Q: What does MN12-SX give for La2Sc2O4SeS (Amm2)?
A: The calculated band gap is 3.34 eV.

Task: estimate the DFT-HSE06 result for the (11-20) Co2AgAl surface (P3m1) (8.1-Å-thick slab).
Answer: calculated band gap 0.00 eV

Q: What does AM05 give for the (110) SrLa2 surface (I4/mmm) (10.6-Å-thick slab)?
A: The calculated band gap is 0.00 eV.

Q: What does DFT (LDA) give for Ru3CoAl4 (Fmmm)?
A: The calculated band gap is 0.00 eV.

Task: estimate the DFT-r2SCAN result for the (100) MgGa2SiAs4 surface (I-42m) (8.7-Å-thick slab).
Answer: calculated band gap 0.00 eV

Task: estimate the PBE0 result for teepleite (Na2H4BO4Cl).
Answer: calculated band gap 7.35 eV

Task: estimate the r2SCAN+rVV10 result for the (010) AgCoF4 surface (Cmmm) (14.5-Å-thick slab) (remark: not the ground state).
Answer: calculated band gap 0.66 eV

Q: What does PBEsol+DMFT give for the (001) Ni2PtF8 surface (C2/m) (8.3-Å-thick slab) (remark: not the ground state)?
A: The calculated band gap is 2.84 eV.

Q: What does DFT-HSE06 give for the (11-20) surface of BaPdZn2 (R3m) (8.8 Å film)?
A: The calculated band gap is 0.00 eV.

Q: What does HSE03 give for the (100) Mg5In surface (Amm2) (4.8-Å-thick slab)?
A: The calculated band gap is 0.00 eV.

Task: estimate the HSEsol result for ordered InGa0.5Al0.5Se3 (C2/c).
Answer: calculated band gap 1.37 eV

Task: estimate the DFT-PBEsol result for CrMoPt2Ni12 (Cmmm).
Answer: calculated band gap 0.00 eV